Calculated properties

- hexagonal SrPt₂B (P6₂22): DFT-r2SCAN theoretical density 11.64 g/cm³, decomposition energy ΔEd (compound minus competing phases) 40 meV per atom, energy of cohesion 5.60 eV per atom, density of states at the Fermi energy 0.48 per eV per atom
- bixbyite Lu₂O₃: DFT-r2SCAN theoretical density 9.51 g/cm³, decomposition energy ΔEd (compound minus competing phases) -601 meV per atom, energy of cohesion 7.30 eV per atom; vs expt.: density = 9.41 g/cm³
- monoclinic CaSiO₃ (P2₁/c): DFT-r2SCAN theoretical density 3.15 g/cm³, decomposition energy ΔEd (compound minus competing phases) 30 meV per atom, energy of cohesion 6.30 eV per atom; vs expt.: CaSiO3 (wollastonite, P-1): density = 2.85 g/cm³ (mineral specific gravity)
- tetragonal Ho₂Au₃ (I4/mmm): DFT-r2SCAN theoretical density 14.35 g/cm³, decomposition energy ΔEd (compound minus competing phases) 23 meV per atom, density of states at the Fermi energy 0.46 per eV per atom
- rhombohedral NaInS₂ (R3̄m): DFT-r2SCAN theoretical density 3.99 g/cm³, decomposition energy ΔEd (compound minus competing phases) -72 meV per atom, energy of cohesion 3.45 eV per atom
- tetragonal Ag₂BeSiS₄ (I4̄): DFT-r2SCAN theoretical density 4.14 g/cm³, decomposition energy ΔEd (compound minus competing phases) -3 meV per atom, energy of cohesion 3.91 eV per atom
- tetragonal Ti₈Sb (I4/mmm): DFT-r2SCAN theoretical density 5.29 g/cm³, decomposition energy ΔEd (compound minus competing phases) 45 meV per atom, energy of cohesion 4.60 eV per atom, density of states at the Fermi energy 1.11 per eV per atom
- hexagonal HfRh₆Ge₃P (P6̄m2): DFT-r2SCAN theoretical density 10.76 g/cm³, decomposition energy ΔEd (compound minus competing phases) 77 meV per atom, energy of cohesion 5.61 eV per atom, density of states at the Fermi energy 0.46 per eV per atom
- CaV3O6 (P42/nmc): r2SCAN+U theoretical density 4.61 g/cm³, decomposition energy ΔEd (compound minus competing phases) 44 meV per atom, density of states at the Fermi energy 0.14 per eV per atom
- monoclinic AgIn₂Te₃I (Cm): r2SCAN+rVV10 theoretical density 5.56 g/cm³, decomposition energy ΔEd (compound minus competing phases) 19 meV per atom, energy of cohesion 2.88 eV per atom
- orthorhombic ThSi (Pnma): DFT-PBEsol theoretical density 9.18 g/cm³, decomposition energy ΔEd (compound minus competing phases) -20 meV per atom, density of states at the Fermi energy 0.70 per eV per atom; vs expt.: density = 9.03 g/cm³ (B27, calculated from lattice constants, X-ray)
- cubic Ga₄SbAs₃ (P4̄3m): r2SCAN+rVV10 theoretical density 5.42 g/cm³, decomposition energy ΔEd (compound minus competing phases) 29 meV per atom, energy of cohesion 3.37 eV per atom